We ran r2SCAN+rVV10 on Mg5NiRh5P (P1) (large pair separation) (remark: doubtful: the reference from which the result counts may be unsound) and found that its interaction energy of the pair (negative for attraction) is 0.101 eV. When the HoH2O2Cl(010) surface (P21/m) (3.6 Å thin film) is calculated with PBEsol+SOC, the ionization potential is 5.74 eV. When RhMn3Se8 (P-3m1) is calculated with SOGGA11 (remark: doubtful: it includes the strain energy of another functional's geometry), the formation energy is -0.35 eV per atom. We ran r2SCAN+SOC on a neutral Ti vacancy in La5Ti2O12 (C2/m) (38-atom cell, from the pure elements) (remark: doubtful: it includes the strain energy of another functional's geometry) and found that its formation energy is 16.60 eV. When a neutral Te interstitial in BaCuCrTe3 (P21/m) (24-atom cell) is calculated with PBEsol, the net spin moment of the cell is 12 μB and the largest spin moment on one atom is 3.073 μB. We ran optB88-vdW on a two-dimensional (2D) nanosheet of Hf2S3Se (Pm) (thickness of 3 layers) (remark: doubtful) and found that its electron affinity is 5.28 eV. When the TiNiGe2(100) surface (P4/nmm) (3.7 Å thin film) is calculated with HSE06, the work function is 4.61 eV. When the Sc3IrO(10-10) surface (R-3c) (5.3 Å thin film) is calculated with HSE06 (remark: doubtful: it includes the strain energy of another functional's geometry), the surface energy is 1.35 J/m². We ran LDA on a neutral Pd-site vacancy in Y3Pd2Si3 (P21/m) (supercell size: 32 atoms) and found that its density of states within about 0.4 eV of the Fermi level is 0.500 states/eV per atom. We ran optPBE-vdW on a substitutional B impurity at the C site in V3GaC (Cmcm) (1 out of 6) and found that its density of states within about 0.4 eV of the Fermi level is 0.699 states/eV per atom. We ran PBEsol+DMFT on CrPd4Au4 (I4/mmm) (remark: not the ground state) and found that its largest lasting moment of a d shell in the paramagnet is 4.316 μB and its largest instantaneous moment of a d shell is 4.404 μB. We ran MGGAC on the CsRu2As2(101) surface (I4/mmm) (15.5 Å thin film) and found that its density of states within about 0.2 eV of the Fermi level is 0.668 states/eV per atom. When the SrRuGa(101) surface (P4/nmm) (7.5 Å thin film) is calculated with PBEsol (remark: doubtful), the density of states within about 0.2 eV of the Fermi level is 0.537 states/eV per atom. We ran HSE06 on the Y2LuScO6(010) surface (P21/c) (10.9 Å thin film) and found that its surface energy is 1.40 J/m². When a substitutional Fe impurity at the Ni site in nickel monosilicide (NiSi) (Pmmn) (1 out of 16) is calculated with r2SCAN+rVV10 (remark: doubtful: it includes the strain energy of another functional's geometry), the substitution energy is 0.47 eV. We ran r²SCAN on the (100) surface of Co5Cu2 (Immm) (4.9 Å film) and found that its density of states within about 0.2 eV of the Fermi level is 0.727 states/eV per atom and its largest spin moment on one atom is 2.072 μB.